r2SCAN predicts that an O atom (bonded to 2 In and 2 Zn; 2.99 Å from the defect) at an O vacancy holding one H (charge -1; as H on metal; the missing O was bonded to 2 Ga and 1 Zn; nearest metals In at 2.0 Å, In at 2.1 Å, In at 2.4 Å, Ga at 2.8 Å and Ga at 3.5 Å) in amorphous InGaZnO4 (remark: not checked against measurements; a learned potential made the glass; it may ionize in a larger cell; metals trap two of the electrons, and in HSE06 such forms are almost never as stable as charge +1; without the cell's charged background, about 0.2 eV higher per unit of positive charge; with the core hole its sign may differ) has an initial-state O 1s binding-energy shift (relative to its element's mean in the defect-free film) of 0.08 eV and an initial-state O 1s binding-energy shift (relative to the same atom without the defect) of -0.03 eV.